DFT results

| formula | space group | functional | remark | net moment [μB/atom] |
|---|---|---|---|---|
| CaIn3Ge4 | P3 | r2SCAN | - | 0.0 |
| Cs2Te | Fm-3m, No. 225 | r²SCAN+rVV10 | - | 0.0 |
| Nb4Si3 | C2/c, No. 15 | r2SCAN | - | 0.0 |
| Ti3WN6 | R-3, No. 148 | r2SCAN | - | 0.0 |
| MnB4O7 | Cmcm | r²SCAN+U | - | 0.0 |
| Nb3VSe8 | R3m, No. 160 | r²SCAN+rVV10 | the magnetic order is undecided | 0.3 |
| Ni3Ga2As | P-6m2 | r2SCAN | - | 0.0 |
| Pd3Sc2S6 | Im-3m, No. 229 | rev-vdW-DF2 | - | 0.0 |
| Ni3Mo7O20 | Cmmm, No. 65 | r²SCAN+U | - | 0.1 |
| TiVMoSe5 | P-3, No. 147 | r²SCAN+rVV10 | the magnetic order is undecided | 0.0 |
| EuTa2S6 | C2/c, No. 15 | r2SCAN | the magnetic order is undecided | 0.0 |
| AlPO4 | Fmmm, No. 69 | r2SCAN | - | 0.0 |